DFT results

2H-AlN ((11-20) biaxial strain, ε_∥ = -2.4%, ε_⊥ = 0) was studied in DFT-HSE06, where its computed E_gap equals 6.0 eV. When unstrained AlN (adamantine, P63mc) is measured, the band gap is 6.2 eV (300 K).
Within r2SCAN+D3(BJ), NaLi2BN2 (No. 139) (remark: doubtful: it includes the strain energy of another functional's geometry) is found to have a formation enthalpy of -0.9 eV atom⁻¹.
Within PET-OMat-S (machine-learned potential), Ta4Nb4CoRu (No. 65) is found to have an aggregate shear-wave velocity V_S of 2.062 km/s and a Debye temperature Θ_D from the average sound velocity of 269.3 K.
Within DFT-r2SCAN, Al3BPAsSb2 (No. 38) (remark: doubtful) is found to have a wavenumber of the lowest-lying optical phonon at the Brillouin zone centre (negative if imaginary) of -126.1 cm⁻¹.
CsCdGaCl6 (P312) was studied in MACE-MPA-0+D3(BJ) (machine-learned potential), where its Voigt–Reuss–Hill shear modulus equals 7.13 GPa, its Young's modulus (Voigt–Reuss–Hill average) equals 18.84 GPa, its c11 equals 35.89 GPa, its c12 equals 18.56 GPa, its c13 equals 10.70 GPa and its c33 equals 18.83 GPa.
HfZr2MoN4 (No. 47) was studied in BEEF-vdW, where its average DOS within approximately ±0.2 eV of the Fermi level equals 0.387 states/eV per atom.
Within DFT-HSE06, YInO3 (No. 62) (biaxial ε_∥ = -1.6%, (010) plane) is found to have a computed minimum direct band gap of 4.357 eV.
Within DFT-r2SCAN, Sc5AlSb6 (No. 146) is found to have a crystallographic density D_x of 4.381 g cm⁻³, a mean nearest-neighbour (NN) spacing of 2.765 Å, a lattice constant a of 8.502 Å, a c-axis lattice parameter of 17.84 Å and an avg. NN distance at the Sc site (4 neighbors) of 2.890 Å.